La2Zn3GaGe4 [C222, #21], K(La), substituted fraction x = 1/6 by MACE-MPA-0 (machine-learned potential) -> ΔE_sub 1.40 eV
rhombohedral Bi2Se3 [R-3m], Ir substituting for Bi, 1 in 14 by r2SCAN+rVV10 -> ΔE_sub 1.21 eV
Al4CO4 [Cmc21, #36], Cl(C), substituted fraction x = 1/4 by WC (remark: doubtful: it includes the strain energy of another functional's geometry) -> ΔE_sub 2.18 eV
ordered PbSn2Se2.5Te0.5 [P3m1, #156], Sb(Sn) (site 2 of 4), substituted fraction x = 1/12 by DFT (LDA) (remark: doubtful: it includes the strain energy of another functional's geometry) -> ΔE_sub 0.93 eV
Ag3PS4 [Pmn21, #31], Cr(P), substituted fraction x = 1/4 by BEEF-vdW (remark: doubtful: it includes the strain energy of another functional's geometry) -> ΔE_sub -0.20 eV
Sr2CoMoO6 [I4/m, #87], Na(Sr), substituted fraction x = 1/6 by DFT (PBEsol) (remark: not the ground state) -> ΔE_sub 3.15 eV
V2AlC MAX phase [P63/mmc, #194], Ti(V), substituted fraction x = 1/16 by r2SCAN+SOC (remark: doubtful: it includes the strain energy of another functional's geometry) -> ΔE_sub -0.38 eV
YbRh6P4 [P3], S substituting for P (9-fold site), 1 in 12 by SevenNet-0 (machine-learned potential) (remark: doubtful) -> ΔE_sub 2.07 eV
Y2PtSi3 [P6/mmm, #191], Cu(Pt), substituted fraction x = 1/4 by PET-OMat-S (machine-learned potential) -> ΔE_sub 1.69 eV
Ca9Sn3O2 [P-3m1, #164], Mg(Ca) (14-fold site), substituted fraction x = 1/18 by PBEsol+D3(BJ) (remark: doubtful: it includes the strain energy of another functional's geometry) -> ΔE_sub 1.18 eV
LaSe2 [P21/c, #14], Bi(Se) (next to 1 Se), substituted fraction x = 1/16 by SevenNet-0 (machine-learned potential) (remark: doubtful) -> ΔE_sub 1.16 eV
W2TiMoS8 [Pmm2, #25], O(S) (next to 2 Mo and 1 W), substituted fraction x = 1/32 by r2SCAN+D3(BJ) -> ΔE_sub -0.98 eV
CaGe2O5 [P-1], Cr substituting for Ca, 1 in 4 by DFT (r2SCAN) -> ΔE_sub 4.26 eV
Pb7Se5Te2 [C2/m], Ga substituting for Pb (site 1 of 4), 1 in 21 by DFT (LDA) (remark: doubtful: it includes the strain energy of another functional's geometry) -> ΔE_sub 0.85 eV
Hg3Se2Te [Cc, #9], Sb(Te), substituted fraction x = 1/6 by DFT (PBEsol) -> ΔE_sub 0.91 eV
La3Co2Ge4 [C2/m, #12], Bi(Ge) (3-fold site), substituted fraction x = 1/12 by DFT (PBEsol) -> ΔE_sub 0.89 eV